DFT results

Formula; System; Theory; Remark; Result
Si-substituted anatase TiO2 (1 Si on Ti sites per 8 formula units); (101) film at -2% biaxial strain, space group Cm, the ideal anatase cell's axes, single domain at 0 K and fixed strain; GGA-PBEsol; the same calculation in r2SCAN+rVV10 missed its lab check; "lowest principal static permittivity 22.8; middle principal static permittivity 33.3; highest principal static permittivity 46.9"
polar o-phase HfO2 with Zr on 50% of cation sites, the dopants occupying neighbouring cation planes one after another, perpendicular to the Pca2_1 c axis; stress-free, Hf16Zr16O64 cell, uniform polarization reversal through the tetragonal structure; r2SCAN+rVV10; -; "volume per cation site (at the transition state) 33.52 Å³; calculated band gap (at the transition state) 4.8 eV"
acetic acid adsorbed on amorphous Si2N2O with 1.7 NH2, 3.4 OH and 3.4 NH per nm²; coverage 0.85 per nm², intact; r2SCAN+rVV10; "one small patch, and a learned potential made the glass; the surface is metastable, as it has a lower form"; "net Bader charge on the adsorbate -0.05 e; vacuum level shift on adsorption -0.03 eV"
β-trisilicon tetranitride; Sn_Si, charge -2, atom: Sn with 4 N at 2.12 to 2.58 Å, part of the defect; PBEsol ΔSCF on r2SCAN geometries; such values missed their lab check, which had only other elements; core-level Sn 3d binding-energy shift (relative to Sn on Si's site at charge 0) -2.39 eV
a-InGaO (In:Ga = 1:1); "O atom (bonded to 2 In and 1 Ga; 3.60 Å from the defect) at interstitial H (charge -1; as a hydroxyl; nearest metals Ga at 2.4 Å, In at 2.6 Å, Ga at 2.9 Å, Ga at 3.0 Å and Ga at 3.1 Å)"; HSE06 on r2SCAN geometries; "such values missed their lab check; a learned potential made the glass; metals trap two of the electrons, and in HSE06 such forms are almost never as stable as charge +1; includes a lasting rearrangement of the glass"; quadrupole coupling C_Q of ¹⁷O 4.30 MHz
clean (0001) surface of ruthenium; "reaction HfCp(NMe2)3 → C11H22HfN3* + H* (by C-H scission; HfCp(NMe2)3 = (cyclopentadienyl)tris(dimethylamido)hafnium) at a full inhibitor layer of benzenethiol (bound by PhSH → C6H5* + S* + ½ H2; 1.9 per nm²), 1.57 nm² cell, gas at 10 Pa"; transition-state theory on r2SCAN+rVV10; "not checked against measurements; a product has no bond to the surface, and might desorb; assumes that the H is carried off; the inhibitors move aside, over an unknown barrier; with estimated vibrations"; "log10 of the net rate per site in s⁻¹, ignoring competing reactions (150 °C) -19.5; log10 of the net rate per site in s⁻¹, ignoring competing reactions (250 °C) -17.1; log10 of the net rate per site in s⁻¹, ignoring competing reactions (350 °C) -15.5"
zinc-blende indium(III) phosphide; H_i, charge -1, no free-carrier scattering, 1e20 defects/cm³; HSE06 (partly with r2SCAN force constants) + T-matrix and Boltzmann transport; "the same calculation in r2SCAN missed its lab check on dopants that give free carriers; the defect's scattering is probably a little low; rough, as an atom is too loosely held to be harmonic; rough, as it relaxed to another structure than r2SCAN's; that move may be an artifact of one k-point"; "mean phonon-defect scattering rate (0.5 THz) 1.0 ns⁻¹; mean phonon-defect scattering rate (1 THz) 97 ns⁻¹; mean phonon-defect scattering rate (1.5 THz) 30 ns⁻¹; mean phonon-defect scattering rate (2 THz) 48 ns⁻¹; mean phonon-defect scattering rate (3 THz) 35 ns⁻¹"
4H-carborundum; Zn_Si, 4H polytype, charge -1, spin 1/2, on the hexagonal site of Si, about Cs symmetry, nucleus: Zn with 4 C at 2.00 to 2.17 Å, part of the defect, 2.17 Å from the atom with the most spin; PBEsol on HSE06 geometries; a mean over unlike nuclei or directions; "quadrupole coupling eQVzz/h of ⁶⁷Zn 39.1 MHz; net spin on the atom (in its Voronoi cell) 0.078 electrons"
gadolinium-doped wurtzite AlN (8.33% of cation sites); (0001) film at -2% biaxial strain, one quasi-random Al44Gd4N48 cell, lowest unconstrained path found for polarization reversal in 48 formula units; DFT-LDA; not checked against measurements; switching barrier 75.4 meV per formula unit
silicon (amorphous, hydrogenated, 10 at.% H, cell formula H12Si108); one H2O molecule, at one cell's bottleneck, in a ring of 10 Si atoms, centred 1.96 Å from the nearest atom of the undisturbed glass, closest contact O to Si 1.94 Å; r2SCAN+rVV10; "a learned potential made the glass; bonds of the glass change; for the intact gas, which may also react with the glass; the gas is partly an ion, which semilocal DFT favours; a lower path may be missing"; "length of the hop over the barrier 2.9 Å; largest net move of an atom of the glass in the hop over the barrier 1.6 Å; barrier of that single hop from its shallower side (at coarser settings) 1.06 eV; barrier of that single hop from its deeper side (at coarser settings) 1.41 eV"
SiCl4 adsorbed on fluorinated hexagonal La2O3(0001), with 15.0 F per nm²; coverage 0.83 per nm², intact; r2SCAN+rVV10; "not checked against measurements; one of several forms of this termination; the surface is metastable, as it has a lower form"; adsorption energy (negative if bound) -0.61 eV
alpha-quartz silicon dioxide; Ge_Si-Al_Si complex, charge 0, spin 1/2, about C1 symmetry, nucleus: O with 1 Si at 1.60 Å and 1 Al at 1.71 Å, 2.63 Å from the atom with the most spin; HSE; HSE06, which gave the structure, may spread the hole too far; "principal ¹⁷O hyperfine value (smallest in size) 4.47 MHz; principal ¹⁷O hyperfine value (middle in size) 4.88 MHz; principal ¹⁷O hyperfine value (largest in size) -66.9 MHz; core-polarization part of the isotropic ¹⁷O hyperfine coupling 19.8 MHz"
amorphous oxide with a metal composition of In:Ga:Zn = 3:1:1; "O atom (bonded to 2 In and 2 Zn; 2.54 Å from the defect) at an O vacancy (charge 0; the missing O was bonded to 2 In and 1 Zn; nearest metals In at 1.3 Å, In at 2.2 Å, Zn at 2.8 Å, Ga at 3.2 Å and In at 3.5 Å)"; LAK on r2SCAN geometries; "such values missed their lab check; a learned potential made the glass; includes a lasting rearrangement of the glass; the sign means little, as η is near 1"; quadrupole coupling C_Q of ¹⁷O -3.37 MHz
hydroxylated wurtzite ZnO(10-10), with 3.0 terminal OH, 3.0 bridging OH and 3.0 H2O per nm²; "surface Zn atom (bonded to 4 O; 2.6 Å below the surface's top heavy atom; one of 8 alike)"; r2SCAN ΔSCF on r2SCAN+rVV10 geometries; its calibration, in a metal, may not carry over; core-level Zn 2p3/2 binding energy (from the vacuum level, calibrated to one measured line) 1025.92 eV
diamond (carbon); Pd_C, charge +1, 1 unpaired electron, no free-carrier scattering, 1e20 defects/cm³; PBEsol (partly with r2SCAN force constants) + T-matrix and Boltzmann transport; "the same calculation in r2SCAN missed its lab check on dopants that give free carriers; leaves out scattering by the defect's spin or reorientation; rough, as its spin state depends on the k-points"; "mean phonon-defect scattering rate (4 THz) 960 ns⁻¹; mean phonon-defect scattering rate (6 THz) 360 ns⁻¹; mean phonon-defect scattering rate (8 THz) 57 ns⁻¹; mean phonon-defect scattering rate (12 THz) 130 ns⁻¹; mean phonon-defect scattering rate (16 THz) 150 ns⁻¹; mean phonon-defect scattering rate (24 THz) 120 ns⁻¹"
a-InZnO (In:Zn = 1:3); Zn atom (bonded to 4 O at 1.89 to 2.04 Å), defect-free, quenched sample 2; HSE06 on r2SCAN geometries; "such values missed their lab check; a learned potential made the glass"; quadrupole coupling C_Q of ⁶⁷Zn -23.6 MHz